Simulation summary

| crystal | symmetry | functional | result |
|---|---|---|---|
| ZnIr<sub>2</sub>Hf<sub>3</sub> | Cmmm | r2SCAN | electrons per atom (filled shells, Hf 5d) 3.1; band centre from the Fermi level (filled shells, Hf 5d) -3.26 eV; electrons per atom (filled shells, Ir 5d) 8.0; band centre from the Fermi level (filled shells, Ir 5d) -3.65 eV; electrons per atom (filled shells, Zn 3d) 9.9; band centre from the Fermi level (filled shells, Zn 3d) -7.92 eV |
| CrCa<sub>2</sub>SbO<sub>6</sub> | P2<sub>1</sub>/m | r2SCAN+U | hole mass (at 6° from the normal to the ab plane) 5.4 m_e; hole mass (along b) 6.8 m_e; hole mass (at 6° from a) 23 m_e |
| V3Mo3Si2 | Pmm2 | r2SCAN | volume 14 Å³/atom |
| Sb<sub>2</sub>Po<sub>2</sub>S | R-3m | r2SCAN+rVV10 | band centre from the Fermi level (filled shells, S 3p) -3.33 eV |
| PtMgLa<sub>3</sub> | C2/m | r2SCAN | states at the Fermi level per eV per atom of its element (La 5d) 1.07; states at the Fermi level per eV per atom of its element (La 4f) 0.10; states at the Fermi level per eV per atom of its element (Pt 5d) 0.15 |
| Pt<sub>6</sub>Ca<sub>2</sub>Ge | C2/m | r2SCAN | nearest neighbours (Pt–Ge) 2.47 Å; nearest neighbours (Ca–Pt) 2.95 Å |
| Al(HPO<sub>4</sub>)(H<sub>2</sub>PO<sub>4</sub>)·H<sub>2</sub>O | P2<sub>1</sub>/c | r2SCAN+rVV10 | gap slope with pressure 105 meV/GPa; theoretical gap slope with log volume -5.24 eV; theoretical least direct gap slope with log volume -5.00 eV; hydrostatic bulk modulus 50.1 GPa |
| Sn<sub>2</sub>AuNiBa | P4/nmm | r2SCAN | interband ε2 (3 eV) 8.5; interband ε2 (5 eV) 6.6 |
| Sc<sub>5</sub>Te<sub>2</sub> | Cmcm | r2SCAN | bulk modulus 70 GPa |
| Cu3Au-type Ir<sub>3</sub>Ti | - | r2SCAN | bulk modulus 320 GPa |
| C<sub>16</sub>H<sub>14</sub>Br<sub>2</sub>CuN<sub>2</sub>O<sub>4</sub> | C2/c | HSE06 | theoretical least direct gap 2.59 eV |
| Na<sub>2</sub>RbAsO<sub>4</sub> | I-42m | r2SCAN shifted to the HSE06 gap | onset of direct absorption at 1 per μm 5.99 eV; theoretical onset above band gap 0.53 eV; onset of direct absorption at 10 per μm 6.47 eV; direct absorption at 589 nm 0.00 per μm; efficiency of an ideal solar cell 0.5 μm thick by direct absorption 0.0 % |
| Ba5Zn4In | P4/mmm | r2SCAN | bulk modulus 23 GPa |
| Cu<sub>2</sub>Rh<sub>3</sub>Y | P6/mmm | r2SCAN | quadrupole coupling size (Cu) 18.3 MHz; highest NQR line (Cu) 9.17 MHz |
| sodium yttrium sulfate | P2<sub>1</sub>/m | r2SCAN | field gradient Vzz (Na) -1.26 ×10²¹ V/m²; field gradient's asymmetry (Na) 0.85; quadrupole coupling size (Na) 3.18 MHz; highest NQR line (Na) 1.77 MHz; field gradient Vzz (Y) 5.35 ×10²¹ V/m²; field gradient's asymmetry (Y) 0.70 |
| CoTh<sub>2</sub> | C2/m | r2SCAN | volume 25 Å³/atom |
| C9H16N2O3 | P-1 | r2SCAN+rVV10 shifted to the HSE06 gap | refractive index at long wavelengths 1.62; electronic permittivity 2.62; refractive index at 589 nm 1.64; birefringence at long wavelengths 0.140; birefringence at 589 nm 0.151; Abbe number 49 |
| TlRb<sub>2</sub>CsBr<sub>4</sub> | P2/m | r2SCAN+rVV10 | distance to the next valence band 0.44 eV |
| PuSr<sub>3</sub>Ba<sub>3</sub>O<sub>8</sub> | R-3m | r2SCAN shifted to the HSE06 gap | refractive index at 589 nm (across c) 1.84; refractive index at 589 nm (along c) 1.89 |
| Sn<sub>3</sub>MnSe<sub>4</sub> | Cmmm | r2SCAN+rVV10 | elastic constant (C11) 101 GPa; elastic constant (C12) 17.8 GPa; elastic constant (C13) 59.0 GPa; elastic constant (C22) 140 GPa; elastic constant (C23) 20.5 GPa; elastic constant (C33) 96.7 GPa |
| tetragonal ordered Ba0.5Sr0.5AgSeF | P4mm | r2SCAN shifted to the HSE06 gap | refractive index at long wavelengths 2.30; electronic permittivity 5.27; refractive index at 589 nm 2.52; birefringence at long wavelengths 0.030; birefringence at 589 nm 0.157; onset of direct absorption at 1 per μm 2.16 eV |
| orthorhombic C5H6AgN3O2 | Fdd2 | r2SCAN+rVV10 | electrons per atom (filled shells, Ag 4d) 9.8; band centre from the valence band top (filled shells, Ag 4d) -2.63 eV; electrons per atom (filled shells, C 2p) 2.5; band centre from the valence band top (filled shells, C 2p) -5.86 eV; electrons per atom (filled shells, O 2p) 4.5; band centre from the valence band top (filled shells, O 2p) -3.97 eV |
| CoSc<sub>2</sub>P | Amm2 | r2SCAN | elastic constant (C11) 189 GPa; elastic constant (C12) 85.3 GPa; elastic constant (C13) 76.3 GPa; elastic constant (C22) 164 GPa; elastic constant (C23) 47.7 GPa; elastic constant (C33) 194 GPa |
| ThFe2Ge2 | I4/mmm | r2SCAN | log moment slope with log volume 0.92; hydrostatic bulk modulus 119 GPa |
| uranium tetraaluminide | Imma | r2SCAN | states at the Fermi level per eV per atom of its element (U 6d) 0.33; states at the Fermi level per eV per atom of its element (U 5f) 0.61; states at the Fermi level per eV per atom of its element (Al 3p) 0.14 |
| Ba3WN4 | Pbca | r2SCAN | elastic constant (C44) 14.9 GPa; elastic constant (C55) 28.2 GPa; elastic constant (C66) 14.4 GPa |
| RbTlWCl6 | P-31c | r2SCAN+U+rVV10 | volume 31 Å³/atom |
| Pd<sub>9</sub>RhMn<sub>2</sub> | P4/mmm | r2SCAN | site moments (Mn) 4.19 μB; site moments (Rh) 1.18 μB |
| Mo<sub>3</sub>WTa<sub>4</sub> | Pmmm | r2SCAN | energy of formation -0.2 eV/atom |
| Sn(OH)Cl | C2/m | r2SCAN+rVV10 shifted to the HSE06 gap | refractive index at 589 nm (at 17° from c) 2.05; refractive index at 589 nm (along b) 2.24; refractive index at 589 nm (at 11° from a) 2.37 |
| C<sub>3</sub>H<sub>10</sub>NI | P2<sub>1</sub>/m | HSE06 | theoretical band gap 5.8 eV |
| InCu<sub>4</sub>Ti | F-43m | r2SCAN | electrons per atom (filled shells, In 5p) 3.0; band centre from the Fermi level (filled shells, In 5p) -3.56 eV |